First-principles data

| Compound | Space group | Case | Functional | Remark | Result | measured |
|---|---|---|---|---|---|---|
| (11-20)-oriented trigonal ordered Cd0.5Hg0.5S0.5Te0.5 surface | P3m1 | 4.4 Å film | PBEsol | - | surface energy 0.14 J/m2 | - |
| LaFeSi | P4/nmm | Mn substituting for Fe, 1 in 8 | SevenNet-0 (machine-learned potential) | - | substitution energy 0.36 eV | - |
| orthorhombic ordered TiNCl0.75Br0.25 | Fmm2 | isolated sheet, 1 layer | r²SCAN+D3(BJ)-ATM | doubtful | electron affinity 5.90 eV | - |
| L11 PtAg | R-3m | - | PBEsol | - | lattice constant a 2.776 Å; lattice constant c 14.02 Å | - |
| WRuIr2O8 | Pmmm | neutral Ru-on-Ir antisite (site 1 of 2), 24-atom cell | PBE | - | density of states within about 0.4 eV of the Fermi level 0.499 states/eV per atom | - |
| hexagonal MoSeTe | P6_3mc | neutral native selenium interstitial, 24-atom cell, from the pure elements | rev-vdW-DF2 | - | defect formation energy 3.23 eV | - |
| (100)-oriented tetragonal IrPd2NiGe2 surface | P4/nmm | 7.4 Å film | PBEsol | - | density of states within about 0.2 eV of the Fermi level 0.525 states/eV per atom | - |
| CoTi | - | slab cut parallel to the (110) plane, about 12 Å thick, with Ga for the outermost Ti | PBEsol | - | largest spin moment on one atom 0.431 μB | - |
| W | Im-3m | (111) surface, 6.4 Å film | PBEsol | - | work function 4.17 eV | work function 4.41 eV (bcc, (111) face) |
| (10-11)-oriented rhombohedral AgAl surface | R-3m | 5.1 Å film | PBE+D3 | doubtful: it includes the strain energy of another functional's geometry | surface energy 1.22 J/m2 | - |
| CdZnIn4O8 | F-43m | neutral Li interstitial, 28-atom cell, from the pure elements | PBEsol | doubtful | defect formation energy -0.48 eV | - |
| B4N3P | Cm | (010) surface, 6.8 Å film | HSE06@PBE | - | calculated band gap 3.18 eV | - |